First-principles data

crystal & symmetry & system & method & result \\
\hline
manganese ditelluride (MnTe₂) & #63 & neutral Te monovacancy (V_Te), 24 atoms/cell & r2SCAN+rVV10 & density of states within about 0.4 eV of the Fermi energy 0.288 states/eV per atom; spin polarization near the Fermi level 12.54 %; total magnetic moment per cell 0.286 μ_B; largest atomic spin magnetic moment 3.901 μ_B \\
Ba₂HfOS₃(010) surface & #71 & film 5.0 angstroms in thickness & DFT (PBEsol) & EA 2.12 eV \\
Nb₂IrAl₃(101̄0) surface & #194 & film 4.5 angstroms in thickness & DFT (PBEsol) & surface energy γ 2.13 J/m^2 \\
TiTaW(112̄0) surface & #156 & film 4.5 angstroms in thickness & DFT (r2SCAN) & theoretical band-gap energy 0.00 eV \\